Calculated properties

DD-RSH-CAM predicts that a Pb_Sn center in Ba3TiSn2O9 [P-3m1, trigonal] (1 of 4 replaced) has a calculated widest band gap in the vicinity of the Fermi level of 4.180 eV and a calculated electronic gap between occupied and empty levels of 4.180 eV.